Computed values

[PBEsol] orthorhombic palladium copper gallium oxide PdCuGaO4 [Imma], substitutional Sn on the Pd site (Sn_{Pd}), sublattice concentration 1/4: ΔE_sub = -2.86 eV
[PBEsol] rhombohedral CoPt3 intermetallic [R-3m], (11-20) face, 8.2 Å thick layer: calculated band gap = 0.00 eV